Simulation summary

Q: What does a photodiode's simulation (drift-diffusion, with HSE06's gap and carriers and r²SCAN's spectrum) give for monoclinic Al$_{32}$O$_{47}$ in C2 (wavelength: 193, thickness: 2000, diameter: 50, bias: 3, gap: HSE06, bands: hse06)?
A: The photodiode bandwidth is 6.42 GHz, the quantum efficiency at 193 nm is 100 %, the bandwidth-efficiency product is 6.42 GHz and the saturation current density is 608.4 A/cm².

Q: What does PBEsol, at 300 K with vibrations give for tetragonal MnNiAl$_2$ in P4/mmm?
A: The volume at 300 K with vibrations by PBEsol is 12.31 Å³ per atom.

Task: estimate the r²SCAN, quasi-harmonic to first order result for orthorhombic ScSbO$_4$ in Cmmm.
Answer: thermal expansion along a at 300 K by r2SCAN 0.5 10⁻⁶/K, thermal expansion along b at 300 K by r2SCAN 6.2 10⁻⁶/K and thermal expansion along c at 300 K by r2SCAN 5.7 10⁻⁶/K

Q: What does DFT-r2SCAN give for PdCu4Cd4In in R3m?
A: The formation energy is -0.07 eV per atom.